Simulation summary

LAK on r²SCAN geometries predicts that an H on metal at interstitial H (charge -1) in amorphous Ga-Zn oxide (Ga:Zn = 2:1) (remark: such values missed their lab check, which had only other elements; a learned potential made the glass; some sites include a lasting rearrangement of the glass; most sites probably have a lower form) has a size of the quadrupole coupling C_Q of ²H (mean over the 13 sites where it's bonded to 1 Ga and 1 Zn) of 0.070 MHz and a size of the quadrupole coupling C_Q of ²H (mean over the 3 sites where it's bonded to 2 Zn) of 0.066 MHz. LAK on r²SCAN geometries predicts that an H on metal at an O vacancy holding one H (charge -1; with two electrons trapped on metals) in amorphous indium gallium zinc oxide with an atomic ratio of In:Ga:Zn = 4:1:1 (remark: such values missed their lab check, which had only other elements; a learned potential made the glass; most sites may ionize in a larger cell; some sites aren't minima in HSE06; some sites include a lasting rearrangement of the glass; most sites are probably less stable than at charge +1) has a size of the quadrupole coupling C_Q of ²H (mean over the 4 sites where it's bonded to 3 In) of 0.042 MHz, a size of the quadrupole coupling C_Q of ²H (mean over the 3 sites where it's bonded to 1 In and 1 Ga) of 0.083 MHz and a size of the quadrupole coupling C_Q of ²H (mean over the 4 sites where it's bonded to 1 In and 1 Zn) of 0.068 MHz. HSE06 on r²SCAN geometries gives a hydroxyl's H at interstitial H (charge -1; with two electrons trapped on metals) in amorphous In-Zn mixed oxide with a molar In-to-Zn ratio of 2:1 (remark: such values missed their lab check, which had only other elements; a learned potential made the glass; most sites may ionize in a larger cell; some sites aren't minima in HSE06; most sites include a lasting rearrangement of the glass; most sites are probably less stable than at charge +1) a size of the quadrupole coupling C_Q of ²H (mean over the 6 sites where its O is bonded to 3 In) of 0.234 MHz, a size of the quadrupole coupling C_Q of ²H (mean over the 3 sites where its O is bonded to 1 In and 1 Zn) of 0.223 MHz and a size of the quadrupole coupling C_Q of ²H (mean over the 9 sites where its O is bonded to 1 In and 2 Zn) of 0.261 MHz. r2SCAN gives a hydroxyl's H at interstitial H (charge +1) in amorphous indium gallium zinc oxide with an atomic ratio of In:Ga:Zn = 1:4:1 (remark: such values missed their lab check, which had only other elements; a learned potential made the glass; some sites include a lasting rearrangement of the glass) a size of the quadrupole coupling C_Q of ²H (mean over 32 sites) of 0.245 MHz, a size of the quadrupole coupling C_Q of ²H (lowest of 32 sites) of 0.143 MHz, a size of the quadrupole coupling C_Q of ²H (highest of 32 sites) of 0.304 MHz, a scatter (1σ) of the size of the quadrupole coupling C_Q of ²H (over 32 sites) of 0.048 MHz, a size of the quadrupole coupling C_Q of ²H (mean over the 7 sites where its O is bonded to 2 Ga) of 0.249 MHz and a size of the quadrupole coupling C_Q of ²H (mean over the 6 sites where its O is bonded to 1 Ga and 1 Zn) of 0.249 MHz. r2SCAN predicts that an H on metal at interstitial H (charge -1) in amorphous indium gallium zinc oxide with an atomic ratio of In:Ga:Zn = 5:1:6 (remark: such values missed their lab check, which had only other elements; a learned potential made the glass; some sites include a lasting rearrangement of the glass; most sites probably have a lower form) has a size of the quadrupole coupling C_Q of ²H (mean over the 3 sites where it's bonded to 1 In and 2 Zn) of 0.057 MHz and a size of the quadrupole coupling C_Q of ²H (mean over the 6 sites where it's bonded to 2 Zn) of 0.052 MHz. LAK on r²SCAN geometries gives an H on metal at an O vacancy holding two H (charge +2) in amorphous In-Zn mixed oxide with a molar In-to-Zn ratio of 1:3 (remark: such values missed their lab check, which had only other elements; a learned potential made the glass) a size of the quadrupole coupling C_Q of ²H (mean over 7 sites) of 0.049 MHz, a size of the quadrupole coupling C_Q of ²H (lowest of 7 sites) of 0.038 MHz, a size of the quadrupole coupling C_Q of ²H (highest of 7 sites) of 0.070 MHz and a scatter (1σ) of the size of the quadrupole coupling C_Q of ²H (over 7 sites) of 0.011 MHz. r2SCAN predicts that an H on metal at interstitial H (charge -1) in InGaZnO4 with an amorphous structure (remark: such values missed their lab check, which had only other elements; a learned potential made the glass; some sites aren't minima in HSE06; some sites include a lasting rearrangement of the glass; most sites probably have a lower form) has a size of the quadrupole coupling C_Q of ²H (mean over 66 sites) of 0.062 MHz, a size of the quadrupole coupling C_Q of ²H (lowest of 66 sites) of 0.024 MHz, a size of the quadrupole coupling C_Q of ²H (highest of 66 sites) of 0.105 MHz, a scatter (1σ) of the size of the quadrupole coupling C_Q of ²H (over 66 sites) of 0.017 MHz and a size of the quadrupole coupling C_Q of ²H (mean over the 16 sites where it's bonded to 1 Ga and 1 Zn) of 0.066 MHz. r2SCAN gives a hydroxyl's H at an O vacancy holding two H (charge +2) in amorphous indium gallium zinc oxide with an atomic ratio of In:Ga:Zn = 1:3:6 (remark: such values missed their lab check, which had only other elements; a learned potential made the glass; some sites aren't minima in HSE06; some sites include a lasting rearrangement of the glass) a size of the quadrupole coupling C_Q of ²H (mean over 8 sites) of 0.237 MHz, a size of the quadrupole coupling C_Q of ²H (lowest of 8 sites) of 0.183 MHz, a size of the quadrupole coupling C_Q of ²H (highest of 8 sites) of 0.286 MHz and a scatter (1σ) of the size of the quadrupole coupling C_Q of ²H (over 8 sites) of 0.031 MHz. r2SCAN predicts that a hydroxyl's H at interstitial H (charge +1) in amorphous In-Zn mixed oxide with a molar In-to-Zn ratio of 5:1 (remark: such values missed their lab check, which had only other elements; a learned potential made the glass; some sites include a lasting rearrangement of the glass) has a size of the quadrupole coupling C_Q of ²H (mean over 28 sites) of 0.229 MHz, a size of the quadrupole coupling C_Q of ²H (lowest of 28 sites) of 0.139 MHz, a size of the quadrupole coupling C_Q of ²H (highest of 28 sites) of 0.308 MHz, a scatter (1σ) of the size of the quadrupole coupling C_Q of ²H (over 28 sites) of 0.047 MHz, a size of the quadrupole coupling C_Q of ²H (mean over the 6 sites where its O is bonded to 2 In and 1 Zn) of 0.239 MHz and a size of the quadrupole coupling C_Q of ²H (mean over the 17 sites where its O is bonded to 3 In) of 0.223 MHz. HSE06 on r²SCAN geometries predicts that an H on metal at an O vacancy holding two H (charge 0) in amorphous indium gallium zinc oxide with an atomic ratio of In:Ga:Zn = 3:1:1 (remark: such values missed their lab check, which had only other elements; a learned potential made the glass; some sites aren't minima in HSE06; some sites include a lasting rearrangement of the glass) has a size of the quadrupole coupling C_Q of ²H (mean over 16 sites) of 0.067 MHz, a size of the quadrupole coupling C_Q of ²H (lowest of 16 sites) of 0.050 MHz, a size of the quadrupole coupling C_Q of ²H (highest of 16 sites) of 0.088 MHz, a scatter (1σ) of the size of the quadrupole coupling C_Q of ²H (over 16 sites) of 0.011 MHz, a size of the quadrupole coupling C_Q of ²H (mean over the 3 sites where it's bonded to 1 In and 1 Ga) of 0.078 MHz and a size of the quadrupole coupling C_Q of ²H (mean over the 6 sites where it's bonded to 1 In and 1 Zn) of 0.064 MHz. HSE06 on r²SCAN geometries gives an H on metal at an O vacancy holding one H (charge -1; with two electrons trapped on metals) in amorphous In-Zn mixed oxide with a molar In-to-Zn ratio of 1:1 (remark: such values missed their lab check, which had only other elements; a learned potential made the glass; most sites may ionize in a larger cell; some sites aren't minima in HSE06; most sites are probably less stable than at charge +1) a size of the quadrupole coupling C_Q of ²H (mean over the 6 sites where it's bonded to 2 Zn) of 0.055 MHz.